Computed values

Task: estimate the LAK result for Ba3ScO (Pm-3m).
Answer: atomic volume 37.1 Å³ per atom

Q: What does HSE give for Ru<sub>Fe</sub> in CaIrFeGe<sub>2</sub> (I-4m2, #119) (substitution level 1/5)?
A: The average DOS within approximately ±0.4 eV of the Fermi level is 0.290 states/eV per atom, the spin polarization P close to the Fermi level is 13.86 %, the total spin magnetic moment of the cell is 12.51 Bohr magnetons and the maximum site-projected spin moment is 3.195 Bohr magnetons.

Task: estimate the MS2 result for Si4GeSn3 (P3m1).
Answer: average DOS within approximately ±0.4 eV of the Fermi level 0.024 states/eV per atom

Q: What does r2SCAN+D3(BJ) give for Cd<sub>2</sub>Sn<sub>2</sub>PSb<sub>3</sub> (C2, #5) (remark: doubtful: it includes the strain energy of another functional's geometry)?
A: The formation energy from the elements is -0.06 eV atom⁻¹.

Q: What does EAM (force field) give for Fe<sub>3</sub>Ni<sub>5</sub> (Cmmm, #65)?
A: The shear modulus (VRH average) is 61.26 GPa, the isotropic Young's modulus in the Voigt–Reuss–Hill (VRH) scheme is 161.6 GPa, the highest zone-center phonon frequency of the computed cell is 308.3 cm^-1, the VRH Poisson's ratio is 0.319, the v<sub>L</sub> (polycrystal) is 5.194 km s⁻¹ and the isotropic aggregate V<sub>S</sub> is 2.678 km s⁻¹.

Task: estimate the r²SCAN result for MnScBiFeO6 (R3).
Answer: formation energy from the elements -2.13 eV atom⁻¹

Task: estimate the HLE16 result for Ga<sub>Cd</sub> (site 1 of 3) in Cd<sub>3</sub>In<sub>2</sub>GeO<sub>8</sub> (P1, #1) (substitution level 1/6).
Answer: calculated widest band gap in the vicinity of the Fermi level 1.594 eV and calculated HOMO-LUMO energy gap ΔE<sub>HL</sub> 0.000 eV

Q: What does rVV10 give for a sheet of VSCl (C2/m, #12) (1L)?
A: The WF is 5.51 eV.

Task: estimate the GGA-PBEsol result for the (100) surface of AcZnPO (P4/nmm) (14.3 Å film).
Answer: ionization potential 3.79 eV

Q: What does r²SCAN give for the Y<sub>2</sub>IrSi(010) surface (Amm2, #38) (thickness t = 8.3 Å)?
A: The average DOS within approximately ±0.2 eV of the Fermi level is 0.723 states/eV per atom.

Task: estimate the optPBE-vdW result for Zr8Fe3Pt (C222).
Answer: average DOS within approximately ±0.4 eV of the Fermi level 1.137 states/eV per atom

Q: What does LDA give for As<sub>Zn</sub> in ZnTe (substitution level 1/27) (remark: doubtful)?
A: The total spin magnetic moment of the cell is 0.428 Bohr magnetons and the maximum site-projected spin moment is 0.087 Bohr magnetons.

Task: estimate the r2SCAN+SOC result for the Rb<sub>2</sub>NbCl<sub>6</sub>(111) surface (Fm-3m, #225) (thickness t = 17.2 Å) (remark: doubtful: it includes the strain energy of another functional's geometry).
Answer: surface energy per unit area 0.09 J/m2

Q: What does HISS give for Ga<sub>2</sub>GeBi (I-42d, #122)?
A: The calculated VBM–CBM gap is 0.00 eV.

Task: estimate the r²SCAN result for N<sub>O</sub> in LaSnO (P4/nmm, #129) (substitution level 1/8).
Answer: substitution energy E<sub>sub</sub> 4.10 eV

Q: What does r²SCAN give for the Mg<sub>2</sub>PtPd<sub>3</sub>(100) surface (Cmmm, #65) (thickness t = 8.0 Å)?
A: The mean nearest-neighbor separation is 2.706 Å, the extent of the slab's atomic coordinates along the surface normal is 6.093 Å and the shortest nearest-neighbor distance is 2.677 Å.